According to PW91, neutral Na on the Lu site in CaLuNa3Se4 [P-43m] (36-atom cell, from the pure elements) (remark: doubtful: it includes the strain energy of another functional's geometry) has a formation energy of 4.4 eV.
According to SevenNet-0 (machine-learned potential), a neutral Ge-on-Si antisite (site 3 of 3) in Si3Ge7 [R3m] (40-atom cell, Si-rich) has a formation energy of 0.0 eV.
According to DFT (PBE), a neutral Si-site vacancy (site 1 of 8) in Ni5Pt3Si8 [Pm] (32-atom cell, from the pure elements) has a formation energy of 1.3 eV.
At the PBE+D3(BJ) level, a neutral S vacancy (next to 2 Hf and 1 Zr) in Hf2ZrTiS8 [P2/m] (24-atom cell, from the pure elements) shows a formation energy of 3.9 eV.
At the DFT (r2SCAN) level, a neutral C-site vacancy (next to 4 Ta and 2 W) in C2TaW [Pmm2] (32-atom cell, from the pure elements) shows a formation energy of 1.3 eV.
At the DFT (PBEsol) level, a neutral Li-site vacancy (14-fold site) in tetragonal H2LiN (32-atom cell, from the pure elements) shows a formation energy of 3.4 eV.
According to rSCAN, a neutral Sn-site vacancy in ordered Sn0.125Si0.875 [P-43m] (32-atom cell, Sn-rich) (remark: doubtful: it includes the strain energy of another functional's geometry) has a formation energy of 3.6 eV.
At the SevenNet-l3i5 (machine-learned potential) level, a neutral As-site vacancy (site 2 of 5) in ordered In0.2Ga0.8As0.5Sb0.5 [P1] (40-atom cell, from the pure elements) shows a formation energy of 2.2 eV.